| formula | space group | case | theory | remark | result |
|---|---|---|---|---|---|
| trigonal In3AgRh2Y3 | P31m, trigonal | neutral In monovacancy (VIn), vs. pure elements, 27 atoms/cell | SevenNet-0 (machine-learned potential) | - | formation energy 0.83 eV |
| cubic PdIrCa6Sr2 | Fm-3m, cubic | neutral Sr monovacancy (VSr), cell size N_atoms = 30 | r²SCAN | - | N(E) within ~0.4 eV of EF 0.686 states/eV per atom |
| tetragonal Ag2SiAs2 | I-42d, tetragonal | - | MACE-MPA-0 (machine-learned potential) | - | volume per atom 21.1 Å³/atom |
| tetragonal ordered Hg0.5Zn0.5Se0.5Te0.5 | P-4m2, tetragonal | Li on the Zn site (LiZn) (next to 4 Se), 1-in-8 replacement | r²SCAN+D3(BJ)-ATM | - | substitution energy -0.45 eV |
| orthorhombic ordered CdS0.4Te0.6 | Imm2, orthorhombic | - | r²SCAN+SOC | - | theoretical direct band gap 0.675 eV |
| monoclinic Sr2GeS4 | P2_1/m, monoclinic | Lu on the Sr site (LuSr) (site 2 of 2), 1-in-8 replacement | AK13 | - | net magnetic moment of the simulation cell (spin only) 0.990 μ_B; maximum site-projected spin moment 0.238 μ_B |
| orthorhombic LaGaSbBi | C222_1, orthorhombic | - | HSE06 | - | theoretical HOMO-LUMO energy gap ΔEHL 0.000 eV |
| Lu2Si2O7 | C2/m | Ru substituting for Si, 1 in 6 | r²SCAN+D3(BJ) | - | theoretical HOMO-LUMO energy gap ΔEHL 1.608 eV |
| (1 0 1) tetragonal IrCs2Cl4Br2 surface | I4/mmm, tetragonal | 11.9 Å thick film | PBEsol | - | magnetization M 0.11 Bohr magnetons per atom |
| monoclinic Ni5Pd5Pt2Fe4 | Cm, monoclinic | - | HSE06 | doubtful: it includes the strain energy of another functional's geometry | formation enthalpy -0.36 eV/atom |
| fluorite-type Sn2Pt | - | - | TM | - | N(E) within ~0.4 eV of EF 0.375 states/eV per atom |
| tetragonal Ga3As2Sb | P-4m2, tetragonal | neutral Ga monovacancy (VGa) (site 2 of 3), vs. pure elements, 24 atoms/cell | MACE-MPA-0 (machine-learned potential) | - | formation energy 1.74 eV |